Computed values

r2SCAN predicts that Ga3AlAs2P2 [Pmm2] has a density of 4.321 g/cm³, a mean distance to the nearest neighbour of 2.395 Å, a lattice constant a of 3.936 Å, a lattice constant b of 3.936 Å, a lattice constant c of 11.11 Å and a mean distance from the P site to its 4 nearest neighbours of 2.382 Å.